Calculated properties

formula, symmetry, system, expt., method, remark, calculated smallest valence-to-conduction band gap at the same k-point [eV]
Cs2MgPbP2, P-4m2, on the lattice of Cs2MgCdP2, -, HLE17, doubtful: the gap is so narrow that the bands may be crossed or inverted, 0.419
Cs2PdS2, Cmc21, -2.4% (100) biaxial strain, -, DFT (PBEsol), -, 1.310
LaSc3As4Se4, Pm, +0.75% (010) biaxial strain, -, evGW0@r2SCAN, -, 0.952
3R-tungsten disulfide, -, uniaxial strain ∥ [1-100]: +1.5%, "unstrained WS2 (3R, R3m): smallest direct gap 2.06 eV (77 K, A exciton transition energy, exciton binding not added)", M06-2X, -, 4.150